{"compound": "hexagonal lanthanum oxide", "measured": "static permittivity 30 (approximate)", "method": "PBE+D3(BJ)-ATM", "static dielectric constant": 27.6}
{"compound": "cubic Ba₂LaNbO₆", "space_group": "Fm3̄m", "system": "on the lattice of Ba2YNbO6", "method": "HSE06@PBE", "calculated min. direct gap [eV]": 5.011}
{"compound": "trigonal AgSbBr₄", "space_group": "P3m1", "method": "DFT-LDA", "remark": "doubtful: the cell is unstable against strain in DFT", "C11 [GPa]": 14.36, "C12 [GPa]": 31.21, "C13 [GPa]": 13.36, "C33 [GPa]": 24.85, "C44 [GPa]": 5.92}
{"compound": "rhombohedral ordered Ga₀.₅Al₀.₁₂₅In₀.₃₇₅Sb", "space_group": "R3m", "method": "DFT-LDA", "bulk modulus B0 [GPa]": 51}
{"compound": "orthorhombic W₂O₃S₃", "space_group": "Cmm2", "system": "at 4 GPa", "method": "rev-vdW-DF2", "DOS within ~0.2 eV of EF [states/eV per atom]": 0.143}
{"compound": "rhombohedral yttrium orthoaluminate", "space_group": "R3̄c", "method": "GW (G0W0@PBE)", "calculated electronic band gap [eV]": 7.15}
{"compound": "orthorhombic GaAl₂P₂N", "space_group": "Imm2", "method": "PET-OMat-S (machine-learned potential)", "remark": "without LO-TO splitting", "highest phonon wavenumber at q = 0 (without LO–TO splitting) [cm^-1]": 513}
{"compound": "rhombohedral KLaTe₂", "space_group": "R3̄m", "method": "DFT (PBEsol)", "remark": "without LO-TO splitting", "highest phonon wavenumber at q = 0 (without LO–TO splitting) [cm^-1]": 147}